First-principles data

| Crystal | Space group | Theory | Calculated band gap with SOC [eV] |
|---|---|---|---|
| ScMnRhPt | F-43m, No. 216 | r²SCAN | 0.00 |
| Y2IrCu | P21/m, No. 11 | r²SCAN | 0.00 |
| Gd5CoSb2 | Pnma | r2SCAN+rVV10 | 0.00 |
| BiMgTeO6 | P-31c, No. 163 | HSE06 | 0.00 |
| U3Np2PuN6 | C2/m, No. 12 | r²SCAN | 0.00 |
| SrZr4Te8 | C2/m, No. 12 | HSE06 | 0.00 |
| TaFeRhIr | I-4m2, No. 119 | r²SCAN | 0.00 |
| Zr3Co2Ir | Cmmm, No. 65 | r²SCAN | 0.00 |
| K4LaNp3S8 | R-3m, No. 166 | r2SCAN+rVV10 | 0.41 |
| GdSn3 | Pm-3m | r²SCAN | 0.00 |
| Mg30FeSnO32 | P4/mmm, No. 123 | HSE06 | 2.88 |
| Ba2SnBiSb | Pmmn, No. 59 | HSE06 | 0.00 |
| La8Ir3 | R-3, No. 148 | r²SCAN | 0.00 |
| Bi2CuTiS5 | Cmc21, No. 36 | r2SCAN+rVV10 | 0.00 |
| TiTaMo | Cm | r²SCAN | 0.00 |
| Pd4Ag3Bi | I4/mmm | HSE06 | 0.00 |
| Sc5CoAu4 | P4/mmm, No. 123 | r²SCAN | 0.00 |
| Y3Mg3Ir2Au | P-62m, No. 189 | r²SCAN | 0.00 |
| Ba2SrSn2Sb4 | C2/m, No. 12 | r2SCAN+rVV10 | 0.00 |
| La2Au3Al | Fmmm | r²SCAN | 0.00 |
| HfTiNb | C2/m, No. 12 | r²SCAN | 0.00 |
| TiTa3Mn8 | P3m1, No. 156 | r²SCAN | 0.00 |
| Zr2Ag3Au2 | Cmmm, No. 65 | r²SCAN | 0.00 |
| InTe3 | Cmcm | HSE06 | 0.00 |
| Sr2ScPd4Sb3 | P-4m2, No. 115 | r²SCAN | 0.00 |
| Hf3Fe2Ru | P4/mmm, No. 123 | r²SCAN | 0.00 |
| BaMg3Pb2 | C2/m | HSE06 | 0.00 |
| La2Mg4PtAg | Amm2, No. 38 | r²SCAN | 0.00 |
| Rb3K4NaBr8 | R-3m | HSE06 | 5.29 |
| Zr2Te3 | P21/m, No. 11 | HSE06 | 0.00 |
| HfVB2 | Amm2, No. 38 | r²SCAN | 0.00 |
| BaRhSn4 | Cmcm, No. 63 | r²SCAN | 0.00 |